Computed values

compound & symmetry & case & method & remark & result \\
\hline
Si & Fd$\bar{3}$m, #227 & Si knock-on, primary knock-on atom with 4 bonds to silicon, 0 K simulation cell of 144 atoms, launched roughly 3° off [221] and 19° from head-on toward a bonded neighbor, launch line passing 0.8 Å from the silicon atom 2.2 Å ahead & r²SCAN molecular dynamics & - & maximum kinetic energy of any atom other than the PKA at a recoil energy of 6.91 eV 3.5 eV; maximum kinetic energy of any atom other than the PKA at a recoil energy of 8.29 eV 4.1 eV; maximum kinetic energy of any atom other than the PKA at a recoil energy of 9.95 eV 5.0 eV; maximum kinetic energy of any atom other than the PKA at a recoil energy of 11.9 eV 6.1 eV; maximum kinetic energy of any atom other than the PKA at a recoil energy of 14.3 eV 7.5 eV; maximum kinetic energy of any atom other than the PKA at a recoil energy of 15.7 eV 8.2 eV \\
Si$_3$N$_4$ & - & Si knock-on, β-Si$_3$N$_4$ crystal structure, CN = 4 (N), 182-atom box at 0 K, [-0.9 -0.1 1 -0.09] recoil, 56° from a direct hit on a bonded neighbour, N atom 3.0 Å downrange at a lateral offset of 1.3 Å & r²SCAN molecular dynamics & - & maximum kinetic energy of any atom other than the PKA at a recoil energy of 88.7 eV 5.0 eV \\
AlN & P6$_3$mc, #186 & N knock-on, wurtzite phase, primary knock-on atom with 4 Al nearest neighbors, 192-atom simulation cell, T = 0 K, initial velocity along [-0.37 1 -0.63 0.32], 20° from the vector to a nearest neighbor, aimed 0.7 Å wide of the Al atom 1.8 Å ahead & r²SCAN molecular dynamics & - & maximum kinetic energy of any atom other than the PKA at a recoil energy of 39.1 eV 15.6 eV; maximum kinetic energy of any atom other than the PKA at a recoil energy of 42.8 eV 16.9 eV \\
HfO2 & - & recoiling Hf atom, monoclinic baddeleyite structure, axes a < b < c, β = 99°, bonded to 7 O, 192-atom cell at 0 K, kicked about 3° off [100], 33° from pointing at a bonded neighbour, on a line that passes 1.1 Å from the O atom 1.7 Å ahead & r²SCAN molecular dynamics & may be off, as a trajectory didn't conserve energy well & maximum kinetic energy of any atom other than the PKA at a recoil energy of 13.1 eV 1.1 eV; maximum kinetic energy of any atom other than the PKA at a recoil energy of 14.3 eV 1.1 eV \\
SiO$_2$ & - & O knock-on, α-quartz type, PKA coordinated by 2 Si, 180-atom supercell, 0 K, recoil direction [1 -0.75 -0.25 0.2], 66° from the direction to a bonded neighbor, impact parameter 1.4 Å with the O atom 3.0 Å ahead & r²SCAN molecular dynamics & - & maximum kinetic energy of any atom other than the PKA at a recoil energy of 11.9 eV 1.0 eV; maximum kinetic energy of any atom other than the PKA at a recoil energy of 14.3 eV 1.4 eV \\